quartz (silicon(IV) oxide) (No. 154), Ga_Si, charge +1, spin 1, about C1 symmetry, nucleus: O with 1 Si at 1.61 Å and 1 Ga at 1.74 Å, 2.86 Å from the atom with the most spin by hybrid DFT (HSE06) (remark: HSE06, which gave the structure, may spread the hole too far) → spin-up minus spin-down p occupation in the atom's PAW sphere 0.082 electrons
hexagonal gallium mononitride, Li_Ga, charge +1, spin 3/2, about Cs symmetry, nucleus: Li with 4 N at 1.95 to 2.20 Å, part of the defect, 2.13 Å from the atom with the most spin by hybrid DFT (HSE06) (remark: a lower, rearranged state exists; the ground state is unsure) → spin-up minus spin-down p occupation in the atom's PAW sphere 0.015 electrons